Computed values

compound  space group  case  functional  result
Ba3Cr2O9Zr  P-3m1  -  r²SCAN  electronic DOS in a window of about ±0.4 eV centered on the Fermi energy 0.355 states/eV per atom; spin polarization near the Fermi level 99.96 %; largest atomic spin magnetic moment 1.891 μ_B
TaSnS3Se  P3m1  Cl substituting for S (site 2 of 3), 1 in 12  rev-vdW-DF2  electronic DOS in a window of about ±0.4 eV centered on the Fermi energy 0.425 states/eV per atom
In2Rh2Zn  P4/mbm  neutral antisite zinc on the indium sublattice, cell size N_atoms = 30  r²SCAN  electronic DOS in a window of about ±0.4 eV centered on the Fermi energy 0.374 states/eV per atom
V2Ir3Zn  P4/mmm  neutral V vacancy, 24-atom cell  optB88-vdW  electronic DOS in a window of about ±0.4 eV centered on the Fermi energy 0.765 states/eV per atom
Ca2Ga3Pd4Sn  P-4m2  neutral gallium vacancy (4-fold site), cell size N_atoms = 30  HSE  electronic DOS in a window of about ±0.4 eV centered on the Fermi energy 0.401 states/eV per atom
GeHf4InN2  P-6m2  -  r²SCAN  electronic DOS in a window of about ±0.4 eV centered on the Fermi energy 0.359 states/eV per atom
famatinite Cu3SbS4  I-42m  -  r²SCAN+rVV10+SOC  electronic DOS in a window of about ±0.4 eV centered on the Fermi energy 0.239 states/eV per atom
Ga3Hf3Sb3Ti7  P-62m  -  HSE  electronic DOS in a window of about ±0.4 eV centered on the Fermi energy 0.457 states/eV per atom
Zr2Ni2GeSb  Fdd2  Ta substituting for Zr, 1 in 8  HISS  electronic DOS in a window of about ±0.4 eV centered on the Fermi energy 0.317 states/eV per atom
Co3Fe2Pd3  P-4m2  neutral boron at an interstitial site, cell size N_atoms = 32  GGA-PBEsol  electronic DOS in a window of about ±0.4 eV centered on the Fermi energy 0.792 states/eV per atom; spin polarization near the Fermi level -54.38 %; total magnetization of the cell 45.64 μ_B; largest atomic spin magnetic moment 3.060 μ_B
LaY2Ga6  P-31m  -  GGA-PBEsol  electronic DOS in a window of about ±0.4 eV centered on the Fermi energy 0.476 states/eV per atom
Hf2Pt2Se3Te5  Cm  Sb substituting for Te (site 4 of 5), 20% Sb  rVV10  electronic DOS in a window of about ±0.4 eV centered on the Fermi energy 0.296 states/eV per atom
Hf2MoN3  P-6m2  -  optB88-vdW  electronic DOS in a window of about ±0.4 eV centered on the Fermi energy 0.549 states/eV per atom
Zr2AuC  P63/mmc  B substituting for C, 1 in 8  r²SCAN  electronic DOS in a window of about ±0.4 eV centered on the Fermi energy 0.673 states/eV per atom
GaHf3Ru2  P4/mmm  -  r²SCAN  electronic DOS in a window of about ±0.4 eV centered on the Fermi energy 0.583 states/eV per atom; Voigt–Reuss–Hill shear modulus 60.16 GPa; modulus of elasticity (Hill average) 161.4 GPa; elastic stiffness constant C11 267.3 GPa; elastic stiffness constant C12 119.1 GPa; elastic stiffness constant C13 142.2 GPa
CLaSc  Pmmn  -  r²SCAN+D3(BJ)-ATM  electronic DOS in a window of about ±0.4 eV centered on the Fermi energy 0.808 states/eV per atom